compound & system & theory & remark & energy of mixing from YCBr and YCI as such sheets [meV/atom] \\
\hline
Y2C2IBr & atomically thin sheet & revPBE & doubtful: it includes the strain energy of another functional's geometry & 0.013 \\
Y4C4IBr3 & sheet & PBEsol & doubtful: it includes the strain energy of another functional's geometry & 1.061 \\